According to DFT-PBEsol, a sheet of Nb2SnMoS8 (+1.6% uniaxial strain along a shortest lattice vector) has a density of states within about 0.2 eV of the Fermi level of 0.429 states/eV per atom, an energy relative to the unstrained cell of 1.822 meV/atom and a uniaxial stress, positive in tension of 0.992 N/m.
According to DFT-PBE, Sr₂SnZrO₆ [Amm2] (at 2 GPa) has a lattice constant a of 8.207 Å, a lattice constant b of 5.851 Å, a lattice constant c of 5.851 Å, a density of 5.688 g/cm³, a mean distance to the nearest neighbour of 2.216 Å and a shortest distance from Sr to its first shell of neighbours of 2.875 Å.
At the DFT-PBE level, Li₂PtH₄ [I4/mmm] shows a hole mass (harmonic mean over directions) of 1.167 m_e.
At the MS2 level, CoCu [R3̄m] (+0.75% axial strain in the [112̄0] direction) shows a net magnetic moment of 0.9 μB per atom.